Simulation summary

Compound & Space group & Case & Method & Remark & Energy relative to the P63mc ordering [meV/atom] \\
\hline
TaSiC2 & P3m1 & P3m1 order with 38% unlike pairs & DFT (r2SCAN) & doubtful: it includes the strain energy of another functional's geometry & -44.79 \\
ZrSiC2 & No. 156 & P3m1 ordering, 38% unlike pairs & DFT-PBEsol & doubtful: it includes the strain energy of another functional's geometry & -30.02 \\